Calculated properties

Formula	Space group	System	Method	Remark	Result
GeSi3	Pmmn	(100) surface, 5.8 Å film, hydrogen-capped	HISS	-	calculated E_g (direct) 2.481 eV
pašavaite (Pb2Pd3Te2)	-	neutral B interstitial (B_{i}), pure-element reservoirs, 28-atom supercell	DFT-PBEsol	-	formation energy E_f 1.89 eV
Zn3PtY2	Pmm2	Cd dopant on a Zn site (CdZn) (next to 2 Pt and 1 Zn), 1/24 substitution	DFT-PBEsol	-	substitution energy 0.51 eV
Al6In2As3Sb5	R3m	neutral vacant Sb site (VSb) (site 4 of 5), pure-element reservoirs, 48-atom supercell	DFT-PBEsol	-	formation energy E_f 3.26 eV
Zr2TiMo3N6	P312	P substituting for N, 1 in 18	TM	doubtful: it includes the strain energy of another functional's geometry	substitution energy 2.33 eV
SnLaMg	P4/nmm	neutral Mg on the Sn site (MgSn), 24-atom simulation cell	mBEEF	-	average DOS within approximately ±0.4 eV of the Fermi level 0.754 states/eV per atom
SnSb2Te4	R-3m	vanadium dopant on a Sb site, 1/8 substitution	HSEsol	doubtful	total spin moment m_s of the cell 2.003 μB
ErPdAsP	P4/nmm	(100) surface, 3.9 Å film	EV93	-	spin polarization around the Fermi energy -79.18 %; maximum local spin moment 2.523 μB
SrRh2As2	I4/mmm	(101) surface, 19.1 Å film	OFR2	-	workfunction 4.20 eV
AgCs3O	P63/mmc	-	SevenNet-l3i5+D3(BJ) (machine-learned potential)	-	formation energy from the elements -0.59 eV/atom
Pd2BaP	I41/amd	neutral O interstitial (O_{i}), pure-element reservoirs, 32-atom supercell	DFT-r2SCAN	-	formation energy E_f -2.37 eV
K5CoSeO2	P4/mmm	-	DFT-HSE06	doubtful	calculated largest eigenvalue gap in the neighborhood of the Fermi level 2.186 eV
RbKMnF6	F-43m	neutral Rb vacancy, 36-atom cell, from the pure elements	DFT-PBEsol	-	formation energy E_f 5.93 eV
(010)-oriented Zn2SiF8 surface	C2/m	d_slab = 9.7 Å	mBEEF	doubtful: it includes the strain energy of another functional's geometry	surface energy σ 0.50 J/m2
(100)-oriented Pt2CoFe surface	I4/mmm	d_slab = 5.7 Å	SevenNet-l3i5 (machine-learned potential)	-	surface energy σ 2.43 J/m2
SnTa3	Pm-3n	Ni dopant on a Ta site (NiTa), 1/24 substitution	optPBE-vdW	-	substitution energy 0.08 eV
ZnHg5SeTe5	P1	neutral vacant Hg site (VHg) (site 2 of 5), pure-element reservoirs, 36-atom supercell	PET-OMat-S (machine-learned potential)	-	formation energy E_f 1.15 eV
(10-11)-oriented diyttrium carbide electride surface	-	d_slab = 12.2 Å	DFT-r2SCAN	-	average DOS within approximately ±0.2 eV of the Fermi level 0.831 states/eV per atom
(100)-oriented GaIr2YSi surface	P4/nmm	d_slab = 4.1 Å	DFT-PBEsol	doubtful	average DOS within approximately ±0.2 eV of the Fermi level 0.382 states/eV per atom
Ca2Ir4ZnGe3	C222	Ga substituting for Ge (5-fold site), 1 in 9	DFT-HSE06	-	substitution energy 0.24 eV
(110)-oriented MoV2Nb8 surface	C2/m	d_slab = 8.7 Å	MACE-MPA-0 (machine-learned potential)	-	surface energy σ 2.37 J/m2
(101)-oriented Ga10PdLa2 surface	I4/mmm	d_slab = 12.9 Å	vdW-DF3-opt1	-	workfunction 4.25 eV
MgLa2	Cmcm	(100) surface, 7.6 Å film	DFT-r2SCAN	-	⟨d_NN⟩ 3.420 Å; height difference between the highest and lowest nuclei in the film 6.071 Å; shortest interatomic distance 3.376 Å
WTa4C5	-	slab cut parallel to the (100) plane, thickness ≈ 14 Å, indexed as {211} in the underlying cubic cell	HISS	-	calculated band-gap energy 0.00 eV
Zn4SeTe3	P3m1	-	PET-MAD-S 1.6 (machine-learned potential)	-	c44 21.41 GPa; Hill-averaged Poisson ratio 0.282
GaCo2AgF8	Cmmm	neutral H interstitial (H_{i}), 24-atom simulation cell	mTASK	not the ground state	total spin moment m_s of the cell 11 μB; maximum local spin moment 2.640 μB
MoV	Pm-3m	-	vdW-DF3-opt2	-	incompressibility 236 GPa
V2Ti2GeSi	P4mm	W dopant on a vanadium site (W_{V}), 1/8 substitution	optB86b-vdW	-	average DOS within approximately ±0.4 eV of the Fermi level 0.592 states/eV per atom
Sn8AuAgNi4	C2/m	-	DFT-r2SCAN	-	formation energy from the elements -0.15 eV/atom
ReTe2	Pa-3	(001) surface, 13.1 Å film	DFT-r2SCAN	-	⟨d_NN⟩ 2.640 Å; height difference between the highest and lowest nuclei in the film 11.42 Å; shortest interatomic distance 2.611 Å
(10-10)-oriented Cu2ScMg surface	P63/mmc	d_slab = 3.8 Å	DFT-PBEsol	-	average DOS within approximately ±0.2 eV of the Fermi level 0.740 states/eV per atom
PdGeS3	-	Fe dopant on a Pd site (FePd) in a sheet, 1/4 substitution	DFT-PBEsol	doubtful: the moment doesn't fit the electron count, so bands are partly filled on this k-mesh	total spin moment m_s of the cell 1.881 μB; maximum local spin moment 1.681 μB